Simulation summary

When an O atom (bonded to 3 Ga; to 1 In and 2 Ga without the defect; 2.35 Å from the defect) at interstitial H (charge -1; as H on metal; nearest metals In at 1.9 Å, Ga at 1.9 Å, Zn at 2.6 Å, Ga at 2.8 Å and Zn at 3.1 Å) in amorphous In-Ga-Zn oxide (In:Ga:Zn = 1:4:1) is calculated with r²SCAN (remark: such values missed their lab check; a learned potential made the glass; usually not the lowest form at this charge; includes a lasting rearrangement of the glass), the quadrupole coupling C_Q of ¹⁷O is 3.78 MHz and the field-gradient asymmetry η is 0.46.
When the ligand-loss step in which adsorbed Cu(CH3N(CH3)CH2C(CH3)O) sheds its CH3N(CH3)CH2C(CH3)O ligand, which stays adsorbed, leaving Cu*, on η2-CuAl(001) terminated by both Al and Cu (axes b < c < a) is calculated with optB88-vdW//rev-vdW-DF2 (remark: the same calculation in rev-vdW-DF2 missed its lab check; the saddle has no imaginary mode on a rigid slab), the activation barrier from the adsorbed reactant is 0.57 eV.
We ran HSE06 on r2SCAN geometries on a Ga atom (bonded to 6 O; 3.73 Å from the defect) at an O vacancy (charge 0; the missing O was bonded to 1 In and 2 Ga; nearest metals Ga at 1.6 Å, In at 1.7 Å, Ga at 1.9 Å, Ga at 3.0 Å and Ga at 3.4 Å) in amorphous indium gallium oxide with an atomic In:Ga ratio of 1:2 (remark: such values missed their lab check; a learned potential made the glass) and found that its quadrupole coupling C_Q of ⁷¹Ga is 7.0 MHz.
When SiH3(NMe2) adsorbed on hydroxylated monoclinic ZrO2(-111), with 2.3 terminal OH, 2.3 bridging OH and 2.3 H2O per nm² (non-dissociative adsorption, θ = 0.75 nm⁻²) is calculated with ωB97M-V//r2SCAN+rVV10 (remark: not checked against measurements), the adsorption energy (negative if bound) is -1.06 eV.